Calculated properties

Task: estimate the HSE06 result for IrPt (Pm-3m).
Answer: calculated band-gap energy 0.00 eV